r²SCAN predicts that YTe2 [C2/m] has a K0 of 30 GPa.

r²SCAN predicts that O₈Ru₃ [Pmma] has a K0 of 190 GPa.

r2SCAN+rVV10 predicts that InLaSe₂ [Fd-3m] has a K0 of 42 GPa.

r²SCAN gives CuF₆V [P-1] a K0 of 30 GPa.

r²SCAN predicts that O₁₀Sn₃Zn₄ [C2/m] has a K0 of 153 GPa.

r2SCAN+U gives Bi₂CrO₆Rh [R3] a K0 of 144 GPa.

r²SCAN gives Ba₂O₅Y₂ [C2/m] a K0 of 107 GPa.

r²SCAN gives CrLu₂O₁₂Th₃ [Cmme] a K0 of 172 GPa.

r²SCAN gives CdRhSr₂ [P2₁/m] a K0 of 33 GPa.

r²SCAN gives Cu₂MgO₄ [I4₁/a] a K0 of 145 GPa.

r²SCAN gives Al₉Co₂Yb [P6/mmm] a K0 of 94 GPa.

r²SCAN gives Hf₃O₁₂SiTi₂ [I4₁/a] a K0 of 229 GPa.